{"compound": "amorphous In-Ga-Zn oxide (In:Ga:Zn = 1:1:2)", "system": "O atom (bonded to 2 In and 2 Zn; 2.87 Å from the defect) at an O vacancy (charge +2; the missing O was bonded to 4 In; nearest metals In at 2.3 Å, In at 2.4 Å, In at 2.4 Å, Zn at 2.8 Å and In at 3.3 Å)", "method": "r2SCAN", "remark": "such values missed their lab check; a learned potential made the glass; includes a lasting rearrangement of the glass", "nuclear quadrupole coupling constant C_Q of ¹⁷O [MHz]": -2.35, "quadrupolar asymmetry parameter η_Q": 0.59}
{"compound": "hydroxylated α-Al₂O₃(11̄02) with 4.1 terminal and 4.1 bridging OH per nm²", "system": "etch step *Al + *OH + HI(g) → *Al-I + H2O(g) (HI turning OH into H2O), 1.22 nm² surface cell", "method": "RPBE//r2SCAN+rVV10", "remark": "not checked against measurements", "E(separated products) − E(separated reactants) [eV]": 0.19, "net energy change from separated reactants to separated products at the best site located [eV]": -0.12, "relative energy of the adsorbed product state (separated reactants = 0) [eV]": -0.62}
{"compound": "a-InGaO (In:Ga = 1:5)", "system": "O atom (bonded to 1 In and 2 Ga; 3.18 Å from the defect) at interstitial H (charge +1; as a hydroxyl; nearest metals Ga at 2.3 Å, In at 2.6 Å, Ga at 2.7 Å, In at 2.9 Å and In at 2.9 Å)", "method": "r2SCAN", "remark": "such values missed their lab check; a learned potential made the glass", "nuclear quadrupole coupling constant C_Q of ¹⁷O [MHz]": 5.36, "quadrupolar asymmetry parameter η_Q": 0.45}
{"compound": "C₂H₄/RuAl(110) with mixed Al/Ru termination", "method": "detailed balance with unit sticking on r2SCAN+rVV10//rev-vdW-DF2", "remark": "the same calculation in rev-vdW-DF2 missed its lab check on binding energies; the slab's lower magnetic state isn't used", "lg(k_des/s⁻¹) at T = 200 °C": 0.3, "lg(k_des/s⁻¹) at T = 300 °C": 3.1, "lg(k_des/s⁻¹) at T = 400 °C": 5.1}
{"compound": "zinc-blende GaAs", "space_group": "F-43m", "system": "Sn on Ga's site next to a vacancy of As, charge +1, spin 1/2, about Cs symmetry, nucleus: As with 3 Ga at 2.44 to 2.46 Å and 1 Sn at 2.73 Å, 5.99 Å from the atom with the most spin", "method": "PBEsol on HSE06 geometries", "remark": "this charge is never the stable one", "quadrupole coupling constant e²qQ/h of ⁷⁵As [MHz]": 28.1, "net unpaired spin inside the atomic Voronoi polyhedron [electrons]": 0.072}
{"compound": "HfSiO4", "space_group": "I41/amd", "system": "Si on Hf's site next to a vacancy of Hf, charge -1, spin 1/2, about C1 symmetry, nucleus: O with 1 Si at 1.70 Å and 1 Hf at 2.36 Å, with the most spin", "method": "HSE06", "¹⁷O hyperfine coupling (A_xx + A_yy + A_zz)/3 [MHz]": -40.9, "anisotropic ¹⁷O hyperfine coupling constant b (A∥ = a + 2b) [MHz]": -130, "¹⁷O quadrupolar coupling constant C_Q [MHz]": -14.7, "electric field gradient asymmetry parameter": 0.36, "net unpaired spin inside the atomic Voronoi polyhedron [electrons]": 0.883, "site-projected net spin of s character (PAW sphere) [electrons]": 0.011}
{"compound": "added nitrogen atom in amorphous TiN", "system": "mean of the per-cell values", "method": "r2SCAN on a learned potential's geometries", "remark": "exchange with the host's own atoms wasn't searched, and may be easier; a learned potential made the glass", "mean hop length along the easiest spanning path [angstrom]": 1.4}
{"compound": "intermediate 2 of the F⁻-induced Ge-O bond cleavage of Ge(OH)₃-OGe(OH)₃, a cluster model of GeO₂, in water", "system": "4 further explicit waters, etchant at 1 mol/L, associative path; at this point: adduct", "method": "B3LYP-D4/C-PCM", "Ge–O distance to the leaving group [angstrom]": 1.947, "interatomic distance between Ge and F in the new bond [angstrom]": 1.854, "angle θ between the newly formed bond and the bond to the leaving group (LG) [deg]": 179}
{"compound": "InP(110) (clean surface)", "system": "Cl atom (in Cl3Si; bonded to Si; Cl-Si 2.03 Å; one of 4 alike) of the adsorbed product of the step Si2Cl6 → SiCl3* + SiCl3* (SiCl3 = trichlorosilyl), surface concentration Γ = 0.68 nm⁻²", "method": "PBEsol ΔSCF on r2SCAN+rVV10 geometries", "remark": "not checked against measurements; the product may have lower forms", "ΔBE(Cl 2p3/2) vs. Cl bonded to Si in Si₂Cl₆(g) [eV]": -1.43}
{"compound": "a shorted capacitor of polar (Pca21) Hf0.5Zr0.5O2 (001) between Ti-ended TiN(111) electrodes", "system": "8 cation planes thick, ordered alloy, rock-salt TiN strained to fit the film, abrupt single-domain model, polarization counted from cubic fluorite, with Hf in place of all the outermost cations at its top interface, polarized away from the top interface", "method": "TASK on r2SCAN+rVV10 geometries", "remark": "not checked against measurements; the film became distorted at an interface; the reference film became distorted at an interface", "change in electron barrier height at the top interface relative to the stoichiometric interface [eV]": -0.11}
{"compound": "monoclinic HfO2", "space_group": "P21/c", "system": "Ca on Hf's site next to N on O's site, charge +2, spin 1/2, on the O site with 3 Hf at a mean 2.08 Å, about C1 symmetry, nucleus: Hf with 7 O at 2.05 to 2.22 Å and 1 N at 2.60 Å, 2.6 Å from the atom with the most spin", "method": "HSE06", "remark": "the isotropic part lacks core polarization", "Hf-177 isotropic HFCC [MHz]": -3.29, "¹⁷⁷Hf anisotropic hyperfine parameter b (A∥ = a + 2b) [MHz]": 1.97}
{"compound": "SiO₂/Si(110) interface", "system": "Si atom (bonded to 1 O at 1.66 Å and 3 Si at 2.35 to 2.39 Å; 5.2 Å from the defect's centre; 1.0 Å into the Si from the interface) at interstitial H (charge -1; 1.3 Å into the amorphous SiO2 from the interface) in a stack", "method": "HSE06", "remark": "one small model of the interface", "q_IAO(Si) in the ground state [e]": 0.50}
{"compound": "reactant complex of the gas-phase abstraction Rh(Me-amd)(CO)2 + O → Rh(CH3NC(CH3)NCH2)(CO)2 + OH", "system": "triplet; Me-amd: N,N'-dimethylacetamidinate", "method": "ωB97X-D3(BJ)", "entropy minus the summed entropies of the isolated reactants, all at 1 bar and 298 K [J/(mol K)]": -127.7, "Rh–O bond length (additional bond between the reactants) [angstrom]": 2.10, "Mayer bond order for the additional inter-reactant Rh-O bond": 0.81, "q_Hirshfeld (first reactant fragment) [e]": 0.34, "sum of atomic spin populations over the first reactant": 0.75}
{"compound": "Al1 Os1", "space_group": "Pm3̄m", "system": "K dopant on an Al site", "method": "optB86b-vdW on r2SCAN geometries", "remark": "not checked against measurements", "defect formation energy of dissolved K, chemical potentials fixed by bulk K and bulk Al [eV]": 8.00}
{"compound": "monoclinic (P21/c) HfO2 with C on 3.12% of the anion sites and compensating vacancies on 3.12% of the O sites", "system": "stress-free, Hf32C2O60 cell", "method": "r2SCAN", "remark": "not checked against measurements", "energy relative to the polar orthorhombic Pca2_1 phase [meV per formula unit]": -90.6}
{"compound": "amorphous HfO2 on monolayer WSe2", "system": "Se vacancy with added 2 F (charge -1; spin moment 1 μB; 1.3 Å into the monolayer WSe2 from the interface; nearest its centre are F at 1.0 Å, F at 1.4 Å and W at 2.8 Å) in a stack", "method": "PBEsol on HSE06+D3(BJ) geometries", "remark": "atoms' shifts narrowly missed their lab check; one small model of the interface", "initial-state shift in the 3d binding energy of one selenium atom caused by the defect centered 3.7 Å away [eV]": -0.16, "initial-state shift in the 1s binding energy of one oxygen atom caused by the defect centered 4.1 Å away [eV]": -0.29, "initial-state shift in the 1s binding energy of one oxygen atom caused by the defect centered 4.2 Å away [eV]": -0.33, "initial-state shift in the 4f binding energy of one tungsten atom caused by the defect centered 4.5 Å away [eV]": -0.07, "initial-state shift in the 4f binding energy of one hafnium atom caused by the defect centered 4.7 Å away [eV]": -0.14, "initial-state shift in the 1s binding energy of one oxygen atom caused by the defect centered 5.1 Å away [eV]": -0.70}